Crystal	Method	Remark	Result
amorphous Si27Ta27Zr24La22 oxide	r²SCAN+rVV10	a learned potential made the glass	mass density (ρ) 5.585 g/cm^3; elastic modulus 83.0 GPa; mean cation coordination number 5.76; bond length averaged over all bonds 2.104 Å; formation energy E_f -3.32 eV per atom
amorphous Ge19Se49S32	r²SCAN with HSE06's shift	a learned potential made the glass; this method failed a lab check: Tauc gap, between like materials	calculated optical gap E_opt from Tauc extrapolation 2.01 eV
melt-quenched amorphous Si0.7Al0.3O1.37N0.32	r2SCAN	a learned potential made the glass	static relative permittivity 5.79
melt-quenched amorphous Se75Te14As11	r²SCAN with HSE06's shift	a learned potential made the glass	optical constant n at 1550 nm 3.146
melt-quenched amorphous As38Se36Ge26	r²SCAN with HSE06's shift	a learned potential made the glass	optical constant n at 1550 nm 3.245
melt-quenched amorphous In2O3-ZnO-ZrO2-Ga2O3 (molar ratio 32.9:37.8:22.4:7)	r2SCAN	a learned potential made the glass	static relative permittivity 17.0
melt-quenched amorphous Sb37Se33Ge30	r²SCAN with HSE06's shift	a learned potential made the glass; this method failed a lab check: Tauc gap, between like materials	calculated optical gap E_opt from Tauc extrapolation 0.347 eV
amorphous Hf85Si8Zr7 oxide	r2SCAN	a learned potential made the glass	static relative permittivity 19.0
amorphous In64Hf19Si17 oxide	r²SCAN+rVV10	a learned potential made the glass	mass density (ρ) 6.575 g/cm^3; elastic modulus 104 GPa; mean cation coordination number 5.39; bond length averaged over all bonds 2.070 Å; formation energy E_f -2.40 eV per atom
melt-quenched amorphous Sc2O3-HfO2-ZrO2 (molar ratio 22:41.5:36.6)	r²SCAN with HSE06's shift	a learned potential made the glass	calculated optical gap E_opt from Tauc extrapolation 5.27 eV; optical constant n at 633 nm 2.132
melt-quenched amorphous Te37Ge34Se29	r²SCAN with HSE06's shift	a learned potential made the glass; this method failed a lab check: Tauc gap, between like materials	calculated optical gap E_opt from Tauc extrapolation 0.684 eV
melt-quenched amorphous S42Te38Ge20	r²SCAN with HSE06's shift	a learned potential made the glass	optical constant n at 1550 nm 2.955
melt-quenched amorphous SnO2-ZnO-Ga2O3-MgO (molar ratio 41.9:36.6:7.5:14)	r²SCAN+rVV10	a learned potential made the glass	mass density (ρ) 5.820 g/cm^3; elastic modulus 114 GPa; mean cation coordination number 5.03; bond length averaged over all bonds 2.017 Å; formation energy E_f -1.87 eV per atom
amorphous Al39B38Si23 oxynitride with 47% N	r²SCAN with HSE06's shift	a learned potential made the glass	calculated optical gap E_opt from Tauc extrapolation 5.14 eV; optical constant n at 633 nm 1.769
melt-quenched amorphous Al0.37Si0.34Hf0.29O0.8N0.68	r2SCAN	a learned potential made the glass	static relative permittivity 12.6
melt-quenched amorphous Si0.65Al0.35O0.68N0.76	r²SCAN+rVV10	a learned potential made the glass	mass density (ρ) 2.867 g/cm^3; elastic modulus 169 GPa; mean cation coordination number 4.06; bond length averaged over all bonds 1.748 Å; formation energy E_f -1.96 eV per atom
melt-quenched amorphous Te29As24Sb24Se23	r²SCAN+rVV10	a learned potential made the glass	mass density (ρ) 5.377 g/cm^3; elastic modulus 19.9 GPa; average coordination number 2.57; bond length averaged over all bonds 2.676 Å; formation energy E_f -0.0128 eV per atom
melt-quenched amorphous Te51Se28Ge21	r2SCAN	a learned potential made the glass	static relative permittivity 17.2
melt-quenched amorphous HfO2-Y2O3-Al2O3-TiO2 (molar ratio 65.5:14.5:6.7:13.3)	r²SCAN+rVV10	a learned potential made the glass	mass density (ρ) 7.304 g/cm^3; elastic modulus 142 GPa; mean cation coordination number 6.17; bond length averaged over all bonds 2.122 Å; formation energy E_f -3.68 eV per atom
melt-quenched amorphous Zr0.54Hf0.46O2	r²SCAN+rVV10	a learned potential made the glass	mass density (ρ) 7.140 g/cm^3; elastic modulus 132 GPa; mean cation coordination number 6.38; bond length averaged over all bonds 2.118 Å; formation energy E_f -3.67 eV per atom
melt-quenched amorphous SnO2-Al2O3-In2O3 (molar ratio 77.3:16.6:6.1)	r²SCAN with HSE06's shift	a learned potential made the glass	calculated optical gap E_opt from Tauc extrapolation 2.56 eV; optical constant n at 633 nm 1.990
melt-quenched amorphous La2O3-Ta2O5 (molar ratio 50:50)	r²SCAN with HSE06's shift	a learned potential made the glass	calculated optical gap E_opt from Tauc extrapolation 5.09 eV; optical constant n at 633 nm 2.068
melt-quenched amorphous Sb48Se39Ge13	r²SCAN with HSE06's shift	a learned potential made the glass; this method failed a lab check: Tauc gap, between like materials	calculated optical gap E_opt from Tauc extrapolation 0.397 eV
melt-quenched amorphous S50As36Se14	r²SCAN with HSE06's shift	a learned potential made the glass	optical constant n at 1550 nm 2.513